crystal	symmetry	system	functional	dNN(Se–B) at q = +1 [Å]	Se dopant offset from the lattice site at q = +1 [Å]	dNN(Se–B) at q = 0 [Å]	Se dopant offset from the lattice site at q = 0 [Å]	dNN(Se–B) at q = -1 [Å]	Se dopant offset from the lattice site at q = -1 [Å]
h-BN	P6_3/mmc, #194	selenium dopant on a nitrogen site	HSE06 hybrid DFT	1.90	0.97	1.94	1.14	2.00	1.28